Computed values

formula	space group	theory	remark	magnetic moment [μB per atom]
low albite (AlNaO8Si3)	-	r2SCAN	-	0.00
TlAsTe2	R-3m	r2SCAN	-	0.00
Ra2SrF6 (radium strontium fluoride)	Immm	HSE06	-	0.00
KTaMoO6 (potassium tantalum molybdenum oxide)	R3m	LDA	-	0.00
TiCuGa	P63/mmc	r2SCAN+rVV10	-	0.00
K-Sr-Pd-Au compound KSrPd3Au	R3m	r2SCAN	-	0.00
KMg4BiAs2 (potassium magnesium bismuth arsenide)	P4mm	r2SCAN	-	0.00
NaLi2LaAs2 (sodium lithium lanthanum arsenide)	P-3m1	r2SCAN	-	0.00
Li3Pb4	P4/mmm	r2SCAN	-	0.00
KS2Sb	C2/c	vdW-DF-cx	-	0.00
Ca2MgN (calcium magnesium nitride)	R-3m	LDA	-	0.00
BaMgSb2 (barium magnesium antimonide)	P21/m	r2SCAN+rVV10	-	0.00
Ba2Pt2Si (barium platinum silicide)	Immm	r2SCAN	-	0.00
CsTlPo4	P4/mmm	PBE	-	0.00
Ag3PS4	Pmn21	r2SCAN	-	0.00
Li2O6SbTa	R3	r2SCAN	-	0.00
CsRbHfO3 (cesium rubidium hafnium oxide)	Cmcm	r2SCAN+rVV10	-	0.00
KNbN2 (potassium niobium nitride)	I-42d	r2SCAN	-	0.00
I2SeSn2	P-3m1	r2SCAN+rVV10	-	0.00
Cu-Zn-Ga compound Cu2ZnGa	P-3m1	r2SCAN	-	0.00
TlAlW2O8	P-3m1	r2SCAN	-	0.00
LiPb2NdS4 (lithium lead neodymium sulfide)	Cmmm	r2SCAN+rVV10	4f moments left out	0.00
ClGaH3P	Cm	r2SCAN+D4	-	0.00
Br2Cl4Si	C2	r2SCAN+rVV10	-	0.00